Calculations on a C atom (bonded to 3 H and Zn; one of 2 alike) of intact adsorbed ZnMe2 on a-InGaZnO4 (6.9 OH/nm²) (θ = 0.86 nm⁻²) with r²SCAN ΔSCF on r²SCAN+rVV10 geometries (remark: its lab check passed, but had no case like this; one small patch, and a learned potential made the glass; the surface is metastable, as it has a lower form) yield a C 1s binding energy (referenced to the vacuum level of the adsorbate-free surface, calibrated to one measured line) of 288.07 eV.
With B3LYP-D4/C-PCM with no outer waters, we obtain for aqueous-phase [Mg(NO3)(H2O)5]+ (octahedral, singlet, ligand bound by 1 O; ligand, in any protonation state: nitrate) a r(Mg–O_lig) of 2.116 Å, a d_min(Mg–OH2) of 2.069 Å and a longest Mg–OH2 bond length of 2.088 Å.
With r²SCAN+rVV10, we obtain for a bilayer of MoSSe (Se-Mo-S from the bottom) on WSe2 with its upper layer shifted 5/12 of the cell's long diagonal from AbA AbA stacking (sites lettered from the bottom, anions in capitals, strained to a common lattice, AbA BcB is at 1/3) (remark: not checked against measurements) an energy measured from that of the AbA BcB registry of 7.92 meV per unit cell, a vertical distance between the nearest atomic planes of adjacent layers of 3.352 Å and an electrostatic potential jump from the vacuum below to the vacuum above of -786.3 mV.
Calculations on a Zn atom (neighbours O at 1.97, 1.97 and 2.27 Å; nearest metal Zn at 2.62 Å; 1.92 Å from the defect) with the most spin in its sphere at an O vacancy holding one H (charge 0; as H on metal; the missing O was bonded to 4 Zn; nearest metals Zn at 1.9 Å, Zn at 1.9 Å, Zn at 1.9 Å, Zn at 2.7 Å and Zn at 2.9 Å) in amorphous ternary oxide containing gallium and zinc in a mole ratio of 1 to 5 with LAK on r²SCAN geometries (remark: a learned potential made the glass; it may ionize in a larger cell; this form is never the stable one in HSE06) yield a l = 0 component of the spin population in the atom's PAW augmentation sphere of 0.087 electrons, a p-orbital spin population in the atom's PAW sphere of 0.061 electrons and a d contribution to the atomic spin moment inside the PAW sphere of 0.005 electrons.
Calculations on the first transition state in the aqueous cleavage of the Si-O bond of Si(OH)F2-OSi(OH)3 (a cluster model of SiO2) by HF (3 further explicit waters, etchant at 1 mol/L, associative path; at this point: Si-F forms) with B3LYP-D4/C-PCM yield a Si–O_LG distance (LG: leaving group) of 1.610 Å, an imag. freq. (abs. value) of 213 cm^-1, an incipient Si–F bond length of 2.306 Å and a ∠(incoming group···central atom–leaving group) of 83 deg.
Calculations on SiI3/CoSi2(111) (Si-terminated) with optB88-vdW//rev-vdW-DF2 (remark: the same calculation in rev-vdW-DF2 missed its lab check; some starts fell apart, so it may be short-lived) yield an E_form (ref. HI(g), SiH4(g), H2(g)) of -3.52 eV.
With rev-vdW-DF2//r²SCAN+rVV10, we obtain for the reaction HF(g) → HF(surface, split or whole) on In2O3(111) (bixbyite phase, fluorinated, 3.4 μ-F/nm²) + 2.3 adsorbed HF/nm² (lateral cell area of 1.78 nm²) (remark: not checked against measurements; a rebuilt layer, which a real surface needn't reach) a mean reaction energy between zero coverage and this coverage of -1.07 eV and a mean energy change of the reaction on going from 1.1 nm⁻² to this coverage of -1.15 eV.
Calculations on gaseous In(SH)3⁺ (doublet, cation of: tris(sulfanyl)indium) with ωB97X-D3(BJ) yield a Hirshfeld charge q(In) of 0.68 e, a least positive Hirshfeld charge on one sulfanyl ligand of 0.04 e, a most positive Hirshfeld charge on one sulfanyl ligand of 0.14 e, a net Hirshfeld spin population at the In site of 0.01, a lowest Hirshfeld spin population on one sulfanyl ligand of -0.01 and a highest Hirshfeld spin population on one sulfanyl ligand of 0.49.
With RPBE//rev-vdW-DF2, we obtain for the reaction Ir(acac)3* → Ir(CH3C(O)CC(CH3)O)(acac)2* + H* on Ir(111) precovered with 3.7 NH per nm² (1.61 nm² cell, acac: acetylacetonate) (remark: the layer rearranges into a higher form than its reference, and a lower one may exist; the search may have missed a lower arrangement of the layer; the reactant is unbound in this method, so this means little) an activation barrier relative to the adsorbed reactant of 3.07 eV.
Calculations on Ta on Mo's site in amorphous MoN (mean over sites) with r2SCAN (remark: a learned potential made the glass) yield a Bader charge of Ta of 1.91 e, an atomic volume of Ta from Bader analysis of 11.6 Å^3, a magnetic moment of Ta of 0.0 μ_B and a nearest-neighbor distance of Ta of 2.02 Å.
With rev-vdW-DF2, we obtain for the reaction N(CH3)3* → CH3N(CH2)CH3* + H* on Ni(111) a d(C–H) at the transition state for the bond being cleaved of 1.51 Å, an absolute value of the transition-state imaginary frequency, frozen slab of 1001 cm^-1, a net QTAIM charge on the adsorbate in the transition state of -0.05 e and an E_ZPE(TS) − E_ZPE(IS) of -0.18 eV.
With rev-vdW-DF2, we obtain for *Ti(NH)Br → *Ti(NH) + *Br on the N/Ti-terminated TiN(100) facet (remark: this method missed its lab check; the top lies below the separated reactants or products) an activation barrier relative to the adsorbed reactant of 1.29 eV.
Calculations on gaseous Ti(SiH3)4 (name: tetrakis(silyl)titanium) with binary-encounter-Bethe (BEB) theory on Hartree-Fock orbitals with an ωB97M-V threshold (remark: not checked against measurements; Hartree-Fock's electronic state may differ from DFT's) yield a Maxwellian-averaged ionization rate coefficient at an electron temperature of 2 eV of 1e-15 m³/s, a Maxwellian-averaged ionization rate coefficient at an electron temperature of 3 eV of 6.9e-15 m³/s, a Maxwellian-averaged ionization rate coefficient at an electron temperature of 5 eV of 4e-14 m³/s and a Maxwellian-averaged ionization rate coefficient at an electron temperature of 10 eV of 1.8e-13 m³/s.
Calculations on the elementary step CO2* → CO* + O* on CO-precovered Rh(111) (6.0 CO/nm²) (simulation cell of 1.01 nm² in the surface plane) with optB88-vdW//rev-vdW-DF2 (remark: the same calculation in rev-vdW-DF2 missed its lab check on clean surfaces' barriers) yield an activation barrier relative to the adsorbed reactant of 0.90 eV, a reverse activation barrier from the separately adsorbed products of 1.16 eV, an energy of the activated complex relative to the reactant in the gas phase of 0.51 eV and a ΔEa,app (covered − clean), with gas-phase reference states of 0.21 eV.
Calculations on the asymmetric 48.2° grain boundary (5 -7 1)/(-1 -1 1) (Σ15) in CsCl-type NiAl with PBEsol + Landauer transport (remark: the same calculation in r2SCAN missed its lab check on pure metals' clean boundaries; may not be converged) yield a specific resistance (resistance × area) of 0.812 fΩ m², an electron reflection coefficient R (mean), (5 -7 1) side incidence of 44.9 %, an electron reflection coefficient R (mean), (-1 -1 1) side incidence of 47.5 % and a G/A (Landauer) of 0.5693 ×10¹⁵ S/m².
Calculations on an O atom (bonded to 1 In, 1 Ga and 1 Zn; 3.91 Å from the defect) at an O vacancy holding two H (charge 0; as two H on metals; the missing O was bonded to 1 In, 1 Ga and 2 Zn; nearest metals Zn at 1.7 Å, Ga at 1.9 Å, Zn at 2.3 Å, In at 2.4 Å and Zn at 3.5 Å) in a-InGaZnO (In:Ga:Zn = 1:3:2) with HSE06 on r²SCAN geometries (remark: such values missed their lab check; a learned potential made the glass) yield a NQCC C_Q for ¹⁷O of 5.45 MHz.